Calculated properties

Compound	Symmetry	System	Functional	Remark	Result
3R beta-CuCNS	R3m	Cd substituting for Cu, 6.25% Cd	r2SCAN+D3(BJ)	-	net spin magnetization integrated over the cell 1 Bohr magnetons; maximum site-projected spin moment 0.160 Bohr magnetons
monoclinic Mg₅MnS₆	C2/m, monoclinic	neutral Mg-site vacancy (VMg) (site 2 of 3), 36-atom cell	r2SCAN+rVV10	-	net spin magnetization integrated over the cell 13 Bohr magnetons; maximum site-projected spin moment 4.476 Bohr magnetons
monoclinic Rb₂Li₂ZrTe₄	C2, monoclinic	neutral Li-site vacancy (VLi) (site 2 of 2), 36-atom cell	GGA-PBEsol	doubtful	net spin magnetization integrated over the cell 0.492 Bohr magnetons; maximum site-projected spin moment 0.050 Bohr magnetons
cubic mercury telluride	F4̄3m, cubic	Co dopant on a Hg site (CoHg), 1 in 16	r²SCAN	-	net spin magnetization integrated over the cell 2.926 Bohr magnetons; maximum site-projected spin moment 2.331 Bohr magnetons
rhombohedral Ti₂Fe₃As₂	R3m, rhombohedral	Y dopant on a Ti site (YTi) (13-fold site), 25% Y	r²SCAN	doubtful: the moment doesn't fit the electron count, so bands are partly filled on this k-mesh	net spin magnetization integrated over the cell 8.562 Bohr magnetons; maximum site-projected spin moment 2.643 Bohr magnetons
trigonal Mg₂Zn₅FeSe₄Te₄	P3m1, trigonal	far pair	PBEsol+U	-	net spin magnetization integrated over the cell 8.001 Bohr magnetons; maximum site-projected spin moment 3.575 Bohr magnetons
trigonal PbZnS₂	P3m1, trigonal	P dopant on a S site (PS) (site 4 of 4), 1 in 16	HSE06+D3(BJ)	doubtful	net spin magnetization integrated over the cell 0.500 Bohr magnetons; maximum site-projected spin moment 0.049 Bohr magnetons
MoO2Cl2	Cc	neutral Cl vacancy (site 2 of 2), 30-atom cell	r²SCAN	-	net spin magnetization integrated over the cell 1 Bohr magnetons